* the aqueous reaction H2O2 + Zr(OH)3(OZrF(OH)2) → ZrF(OH)2(OOH) + Zr(OH)4, undissociated molecules at 1 mol/L in pure water, no explicit solvent: PBE0-D3(BJ)/SMD//B3LYP-D4 (remark: checked against only a few measurements) reaction free energy at 25 °C 9.3 kJ/mol
* an isolated pair of neutral Ni and Pd atoms, lowest electronic state found, head-on collision, by centre-of-mass energy: scalar-relativistic LDA (remark: not checked against measurements) minimum internuclear distance at a collision energy of 1000 eV 0.606 Å, minimum internuclear distance at a collision energy of 3000 eV 0.4348 Å
* amorphous Ta2O5 with 4.7 OH per nm², MoO2Cl2 adsorbed on a full inhibitor layer of (dimethylamino)trimethylsilane (bound by SiMe3(NMe2) + H* → SiC3H9* + C2H7N; 3.9 per nm²), 1.27 nm² cell: transition-state theory on HSE06-D3(BJ)//r2SCAN+rVV10 (remark: not checked against measurements; one patch of a glass that a learned potential made; the slab has a lower form; with estimated vibrations) 250 °C rate constant for desorption as the intact molecule, as log10(k/s⁻¹) 12.5
* solid Ti(C14H18Si2)(NEt2)2 (C14H18Si2 has SMILES C[Si]1(C)c2ccc[c-]2[Si](C)(C)c2ccc[c-]21), molecular crystal, space group P21/c, 4 formula units per primitive cell, hypothetical packing copied from the Zr analogue: r2SCAN+rVV10//rev-vdW-DF2 (remark: the same calculation in rev-vdW-DF2 missed its lab check on differences between like compounds; the molecule's bonding changes as it leaves the crystal) vibrationless sublimation energy Δ$_{sub}$E at 0 K 123.1 kJ/mol, ΔH$_{sub}$(298 K) estimated as ΔE$_{static}$ − 2RT 118.1 kJ/mol